[r²SCAN+rVV10] orthorhombic MgCaSrP₂ (Cmc2₁, orthorhombic): ΔEf = -1.27 eV/atom
[HSE06 hybrid DFT] monoclinic ordered Hf₀.₂₅Ti₀.₇₅O₂ (P2/c, monoclinic): ΔEf = -3.28 eV/atom
[rev-vdW-DF2] orthorhombic CuS (Cmcm): ΔEf = -0.24 eV/atom; vs lab value: CuS (P63/mmc): formation enthalpy -53.1 kJ/mol (298 K)
[r²SCAN+rVV10] monoclinic BiAg₃Se₄ (C2/m, monoclinic): ΔEf = -0.19 eV/atom
[rev-vdW-DF2] monoclinic Ga₂S₅ (C2/m, monoclinic): ΔEf = -0.39 eV/atom
[r2SCAN meta-GGA] Bi6Zn2Ru8O27 (C2): ΔEf = -1.22 eV/atom
[r2SCAN meta-GGA] tetragonal HfScSb (I4/mmm, tetragonal): ΔEf = -0.74 eV/atom
[r²SCAN+U] melilite-type MgBa₂Ge₂O₇: ΔEf = -2.69 eV/atom
[r2SCAN meta-GGA] tetragonal ReNaF₆ (P4₂/mcm, tetragonal): ΔEf = -2.58 eV/atom
[r2SCAN meta-GGA] layered double perovskite Co₂LaBaO₆: ΔEf = -2.22 eV/atom
[r2SCAN meta-GGA] HgTe (F-43m): ΔEf = -0.20 eV/atom; vs lab value: formation enthalpy -32.2 kJ/mol, or -0.167 eV/atom (cubic, 298 K)
[r2SCAN meta-GGA] α-MnAs (P6₃/mmc, hexagonal): ΔEf = -0.45 eV/atom; vs lab value: formation enthalpy -57 kJ/mol, or -0.295 eV/atom (hexagonal, 298 K)
[r2SCAN meta-GGA] tetragonal La₂CaS₄ (I4̄2d, tetragonal): ΔEf = -2.49 eV/atom
[r2SCAN meta-GGA] tetragonal ZnNi₄La₂Si₃ (P4mm, tetragonal): ΔEf = -0.65 eV/atom
[r²SCAN+U+rVV10] trigonal Ge₂Te₃ (P3̄1m, trigonal): ΔEf = -0.04 eV/atom
[r2SCAN meta-GGA] rhombohedral MgCN₂ (R3̄m, rhombohedral): ΔEf = -0.76 eV/atom; vs lab value: formation enthalpy -60.3 kcal/mol (298 K)
[r²SCAN+rVV10] orthorhombic Pt₃Ta₂S₈ (Pbam, orthorhombic): ΔEf = -0.86 eV/atom
[vdW-DF-cx] rhombohedral Y₄N₃ (R3̄m, rhombohedral): ΔEf = -1.66 eV/atom
[HSE06 hybrid DFT] Ba6CeO8 (Fm-3m): ΔEf = -2.77 eV/atom
[r2SCAN meta-GGA] rhombohedral Al₄Ir₂Mn (R3̄m, rhombohedral): ΔEf = -0.85 eV/atom
[r2SCAN meta-GGA] BaPo (Fm-3m): ΔEf = -1.89 eV/atom
[r2SCAN meta-GGA] orthorhombic TcSrO₃ (Pnma, orthorhombic): ΔEf = -2.43 eV/atom
[r2SCAN meta-GGA] cubic Mn₂₃Ho₆ (Fm3̄m, cubic): ΔEf = -0.11 eV/atom
[r2SCAN meta-GGA] rhombohedral TiSc₃N₄ (R3̄m, rhombohedral): ΔEf = -2.12 eV/atom